Simulation summary

At the r2SCAN+rVV10 level, the band of the antisymmetric C-H stretch of CH3 bonded to O (2 modes per cell) at the reacting site after the step O-HfCl3* + MeOH → O-HfCl2(OMe)* + HCl (earlier: HfCl4 binds at O-H and loses Cl as HCl) on α-cristobalite SiO2(101) with a single-silanol density of 4.9 nm⁻² (computational cell 1.6 nm² in area) (remark: not checked against measurements; the product may have lower forms) shows an IR band intensity per simulation cell (electric field along the surface normal) of 9.2 km/mol.